DFT results

## Au2 Ca1 Mg1 Sn1 (space group I-4m2, tetragonal)
PBEsol results
lowest optical phonon at the zone centre (negative if imaginary): 51.14 cm⁻¹